Simulation summary

[r2SCAN] monoclinic Ni3NbTa in P21/m, 2 + 2 superlattice: density = 11.06 g/cm³, mean distance to the nearest neighbour = 2.578 Å, lattice constant a = 6.308 Å, lattice constant b = 3.150 Å, lattice constant c = 13.59 Å, β of the conventional cell = 90.01 °
[r2SCAN] rhombohedral RhZr3Hf2 in R-3m: density = 9.530 g/cm³, mean distance to the nearest neighbour = 2.793 Å, lattice constant a = 5.976 Å, lattice constant c = 12.40 Å, mean distance from Zr to its 12 nearest neighbours = 3.084 Å
[r2SCAN] rhombohedral In2CuNi5 in R-3m: density = 9.539 g/cm³, mean distance to the nearest neighbour = 2.540 Å, lattice constant a = 4.165 Å, lattice constant c = 20.39 Å, mean distance from In to its 8 nearest neighbours = 2.550 Å
[r2SCAN] tetragonal AlGa3Sr in I4mm: density = 5.051 g/cm³, mean distance to the nearest neighbour = 2.743 Å, lattice constant a = 4.446 Å, lattice constant c = 10.77 Å, mean distance from Sr to its 16 nearest neighbours = 3.442 Å
[r2SCAN] rhombohedral Mo2Nb2C3 in R-3m, 2 + 2 superlattice: density = 8.185 g/cm³, mean distance to the nearest neighbour = 2.162 Å, lattice constant a = 3.129 Å, lattice constant c = 29.70 Å, mean distance from Mo to its 3 nearest neighbours = 2.179 Å, mean distance from Nb to its 3 nearest neighbours = 2.135 Å
[r2SCAN] tetragonal VZn2S4 in I-4: density = 3.493 g/cm³, mean distance to the nearest neighbour = 2.254 Å, lattice constant a = 5.306 Å, lattice constant c = 10.47 Å, mean distance from S to its 3 nearest neighbours = 2.296 Å
[PBEsol] cubic V4TaZr in F-43m, 1 + 1 superlattice: density = 8.649 g/cm³, mean distance to the nearest neighbour = 2.673 Å, lattice constant a = 7.150 Å, mean distance from Ta to its 16 nearest neighbours = 2.997 Å, mean distance from Zr to its 16 nearest neighbours = 2.997 Å
[HSE06] IrSnS in P21/c: density = 10.22 g/cm³, mean distance to the nearest neighbour = 2.422 Å, lattice constant a = 6.223 Å, lattice constant b = 6.174 Å, lattice constant c = 6.235 Å, β of the conventional cell = 111.5 °
[r2SCAN] orthorhombic ordered LaZr0.5Ti0.5Si0.5Ge0.5 in P222, 2 + 2 superlattice: density = 5.918 g/cm³, mean distance to the nearest neighbour = 2.905 Å, lattice constant a = 6.023 Å, lattice constant b = 8.037 Å, lattice constant c = 12.00 Å, mean distance from Si to its 4 nearest neighbours = 2.764 Å
[HSE06] cubic CuBa2As in Fm-3m: density = 5.488 g/cm³, mean distance to the nearest neighbour = 3.437 Å, lattice constant a = 7.937 Å, mean distance from Cu to its 8 nearest neighbours = 3.437 Å
[r2SCAN] Ta6RhSb in Pm-3, 1 + 1 superlattice: density = 15.34 g/cm³, mean distance to the nearest neighbour = 2.659 Å, lattice constant a = 5.215 Å, mean distance from Rh to its 12 nearest neighbours = 2.908 Å, mean distance from Sb to its 12 nearest neighbours = 2.923 Å
[PBEsol] Co6NiPt in P4/mmm, 2 + 2 superlattice: density = 11.33 g/cm³, mean distance to the nearest neighbour = 2.452 Å, lattice constant a = 2.541 Å, lattice constant c = 27.56 Å, mean distance from Ni to its 12 nearest neighbours = 2.487 Å, mean distance from Pt to its 12 nearest neighbours = 2.599 Å